First-principles data

trigonal ordered InSe$_{0.625}$S$_{0.375}$ in P3m1, no. 156 by PBE+D3(BJ) (remark: doubtful) => mass density 5.201 g/cc
hexagonal HfVN$_2$ in P$\bar{6}$m2, no. 187 by r2SCAN => mass density 8.919 g/cc, mean nearest-neighbor separation 2.064 Å, unit-cell parameter a 3.575 Å, unit cell dimension c 4.330 Å, V-site bond length averaged over the 4 nearest neighbours 2.089 Å